Simulation summary

Formula & Symmetry & Theory & Result \\
\hline
full-Heusler AuBa2Sb & - & r2SCAN+rVV10 & modulus of rigidity 19 GPa; Young's modulus of elasticity 50 GPa \\
Br4CaCs2 & P4/mmm & r2SCAN+rVV10 & net magnetization 0.0 μ_B/atom \\
nitrogen dioxide & R3m & r2SCAN+D4 & calculated bandgap 1.1 eV \\
NNb2Ti6 & P-3m1 & r2SCAN & mass per unit volume 5.59 g/cm3; signed distance to the hull of all other phases (positive above) 72 meV/atom; cohesive energy per atom 5.50 eV per atom; DOS at E_F 1.10 per eV per atom \\
FFe2O4Si & C2/c & PBE+U & mass per unit volume 3.79 g/cm3 \\
BiCs2F6Rb & R3 & PBEsol & calculated smallest direct band-gap energy E_g,dir 4.93 eV \\
calcite-type ScBO3 & R-3c & r2SCAN & formation energy from the elements -3.3 eV per atom \\
tetradymite-type Hf2PTe2 & - & r2SCAN & net magnetization 0.0 μ_B/atom \\